We ran DFT-r2SCAN on NaIrS$_{2}$ (space group R$\bar{3}$m) and found that its formation enthalpy is -0.87 eV per atom.

When MgScPt (space group Cmcm) (-4.5% biaxial strain in the (001) plane, other dimensions held) is calculated with DFT-HSE06, the calculated band gap E$_{g}$ is 0.00 eV.

When K2Li2SSe (space group P4mm) is calculated with RS-DDH, the calculated band gap E$_{g}$ is 4.65 eV.

When SrAg$_{2}$Cu (space group R3m) is calculated with DFT-PBEsol, the ρ × λ (directional average) is 14.15 10⁻¹⁶ Ω m², the bulk resistivity × MFP, basal plane is 12.25 10⁻¹⁶ Ω m², the c-axis resistivity–mean free path product is 20.54 10⁻¹⁶ Ω m², the VRH Poisson's ratio is 0.323, the polycrystalline longitudinal sound velocity is 3.372 km/s and the transverse elastic wave velocity in the polycrystal is 1.726 km/s.

When ZrAgZn$_{2}$ (space group P4/mmm) is calculated with WC, the density of states N(E) averaged over approximately E$_{F}$ ± 0.2 eV is 0.732 states/eV per atom.

We ran DFT (LDA) on K$_{2}$GeH$_{6}$ (space group Fm$\bar{3}$m) (remark: without LO-TO splitting) and found that its highest optical phonon frequency at Γ is 1640 1/cm.

When CdHOBr (space group P6$_{3}$mc) (+3% biaxial strain in the (0001) plane) is calculated with DFT-HSE06, the calculated E$_{g}$^dir is 2.928 eV.

We ran DFT-PBEsol on Ti$_{3}$Mo$_{2}$Ni (space group P4/mmm) (remark: without LO-TO splitting) and found that its highest optical phonon frequency at Γ is 285 1/cm.

When CsRbLi$_{2}$S$_{2}$ (space group P4mm) is calculated with r²SCAN+D3(BJ) (remark: doubtful), the conduction-band effective mass is 0.67 m_e.

We ran DFT-r2SCAN on NbO (space group P-6m2) and found that its formation enthalpy is -1.66 eV per atom. In the lab, NbO (cubic, Pm-3m) shows a formation enthalpy of -415 kJ/mol (298 K).

We ran PET-OMat-S (machine-learned potential) on Co$_{4}$GaAl$_{2}$Sn (space group Pmmm) and found that its formation enthalpy is -0.29 eV per atom.

When Mg$_{3}$MoP$_{4}$ (space group Pmn2$_{1}$) is calculated with DFT-HSE06, the calculated E$_{g}$^dir is 1.439 eV.

We ran DFT-PBEsol on Cu$_{2}$PS$_{4}$ (space group I$\bar{4}$2m) and found that its C$_{33}$ is 75.47 GPa, its C$_{44}$ is 29.49 GPa, its VRH Poisson's ratio is 0.343, its polycrystalline longitudinal sound velocity is 4.341 km/s, its transverse elastic wave velocity in the polycrystal is 2.121 km/s and its elastic Debye temperature θ$_{D}$ is 267.7 K.

When half-Heusler ZrRuTe is calculated with DFT-PBEsol, the conduction-band effective mass is 0.42 m_e.

We ran DFT-PBEsol on Sc$_{4}$Au$_{4}$Cu$_{3}$Ag (space group I4mm) and found that its compression modulus is 126 GPa.

We ran DFT-HSE06 on CsLiMnTe$_{2}$ (space group I$\bar{4}$m2) (remark: not the ground state) and found that its lattice parameter along the a axis is 4.614 Å, its c is 15.73 Å, its calculated density is 4.463 g/cm^3, its average distance from each atom to its closest neighbor is 3.040 Å and its average bond length from Li to its 4 closest atoms is 2.794 Å.